amorphous HfO2 with 6.7 OH per nm², carrying the product of O-H* + Mo(NMe2)4 → O-Mo(NMe2)3* + HNMe2, reaction Mo(NMe2)3* + H2 → MoH(NMe2)2* + HNMe2, 1.19 nm² cell by r2SCAN+rVV10 (remark: one patch of a glass that a learned potential made; the precursor's own reaction is doubtful) => r(Mo–H) for the bond formed, product structure 1.80 Å